Calculations on Sr_Ga in zinc-blende GaP [#216] with hybrid DFT (HSE06) (remark: not converged with the cell's size; not checked against measurements) yield a transition level above valence band (+1/0) of 0.35 eV and a transition level below conduction band (+1/0) of 1.91 eV.
Calculations on N_Se in cubic ordered ZnSe0.25S0.75 [#215] (ordered phase of the alloy) with HSE06 + a hydrogenic model with r2SCAN's band mass (remark: not converged with the cell's size; a lower state may be missing; the host's gap may be too narrow; not checked against measurements) yield a transition level above valence band (0/-1) of 0.15 eV and a transition level below conduction band (0/-1) of 2.88 eV.